{"formula": "Tl6SCl4", "sg": "P4/mnc", "xc": "DFT-HSE06", "theoretical direct band gap [eV]": 2.09, "theoretical band gap in the presence of spin-orbit coupling [eV]": 1.89, "theoretical direct band gap with SOC [eV]": 1.89}
{"formula": "CdBeTe2", "sg": "I-42d", "xc": "DFT-HSE06", "theoretical direct band gap [eV]": 2.73, "theoretical band gap in the presence of spin-orbit coupling [eV]": 2.44, "theoretical direct band gap with SOC [eV]": 2.44}
{"formula": "CsFeSe2O7", "sg": "R32", "xc": "DFT-HSE06", "theoretical direct band gap [eV]": 3.66}
{"formula": "InAl2CrS6", "sg": "C2/c", "xc": "DFT-HSE06", "theoretical direct band gap [eV]": 2.22}
{"formula": "lithium radium phosphide Li4Ra3P4", "sg": "Immm", "xc": "DFT-HSE06", "theoretical direct band gap [eV]": 1.05, "theoretical band gap in the presence of spin-orbit coupling [eV]": 1.04, "theoretical direct band gap with SOC [eV]": 1.04}
{"formula": "β-CaP2O6", "xc": "DFT-HSE06", "theoretical direct band gap [eV]": 7.59, "theoretical band gap in the presence of spin-orbit coupling [eV]": 7.56}
{"formula": "rhombohedral BiBaO3", "sg": "R-3", "xc": "DFT-HSE06", "theoretical direct band gap [eV]": 1.83, "theoretical band gap in the presence of spin-orbit coupling [eV]": 0.67, "theoretical direct band gap with SOC [eV]": 1.76}
{"formula": "copper scandium selenide CuScSe2", "sg": "P3m1", "xc": "DFT-HSE06", "theoretical direct band gap [eV]": 2.25, "theoretical band gap in the presence of spin-orbit coupling [eV]": 1.50}
{"formula": "manganotantalite (Ta2MnO6)", "xc": "DFT-HSE06", "theoretical direct band gap [eV]": 4.14, "theoretical band gap in the presence of spin-orbit coupling [eV]": 4.11}
{"formula": "potassium nickel rhodium sulfide KNiRhS3", "sg": "P2_1/m", "xc": "DFT-HSE06", "theoretical direct band gap [eV]": 2.08}
{"formula": "nickel platinum sulfide NiPt2S4", "sg": "Fd-3m", "xc": "DFT-HSE06", "theoretical direct band gap [eV]": 1.13, "theoretical band gap in the presence of spin-orbit coupling [eV]": 0.49, "theoretical direct band gap with SOC [eV]": 1.15}
{"formula": "RbH2PO3Se", "sg": "Cm", "xc": "DFT-r2SCAN", "theoretical direct band gap [eV]": 4.52}
{"formula": "nickel iron niobium oxide Ni2FeNbO6", "sg": "R3", "xc": "DFT-HSE06", "theoretical direct band gap [eV]": 3.54}
{"formula": "potassium lead chromium bromide KPb2CrBr8", "sg": "P2/m", "xc": "DFT-HSE06", "theoretical direct band gap [eV]": 2.32, "theoretical band gap in the presence of spin-orbit coupling [eV]": 2.22}
{"formula": "C20H22Cl2N2O6PdS2", "sg": "P-1", "xc": "DFT-HSE06", "theoretical direct band gap [eV]": 2.56, "theoretical band gap in the presence of spin-orbit coupling [eV]": 2.51}
{"formula": "cesium rubidium silver phosphide CsRb2Ag3P2", "sg": "R-3m", "xc": "DFT-HSE06", "theoretical direct band gap [eV]": 1.92, "theoretical band gap in the presence of spin-orbit coupling [eV]": 1.89}